{"compound": "α-cristobalite SiO2(101) with a single-silanol density of 4.9 nm⁻²", "system": "band of the Si-O stretch of OH bonded to Si (one mode per cell) at the reacting site after the step O-HfCl3* + MeOH → O-HfCl2(OMe)* + HCl (earlier: HfCl4 binds at O-H and loses Cl as HCl), cell covering 1.6 square nanometres", "method": "rev-vdW-DF2", "remark": "not checked against measurements; the product may have lower forms", "out-of-plane IR intensity per cell [km/mol]": 51}